When Ba3CaSbTe2Cl in Immm is calculated with AM05 (remark: doubtful: the cell and its end members may not have kept one structure), the E_mix (ref. Ba4SbTe2Cl and Ca4SbTe2Cl, both I4/mmm) is 36.42 meV/atom. When CuGa3P2Se2 in P-4m2 is calculated with MACE-MPA-0 (machine-learned potential), the incompressibility is 68 GPa. We ran DFT-LDA on IrPtNiSi3 in R3m (lattice parameters set to CoPtNiSi3 values) and found that its DOS within ~0.2 eV of E_F is 0.439 states/eV per atom. When CaFe2SiP in I4mm is calculated with HSE06 hybrid DFT, the DOS within ~0.4 eV of E_F is 0.367 states/eV per atom and the Γ-point frequency of the computational cell's topmost phonon branch is 445.9 1/cm.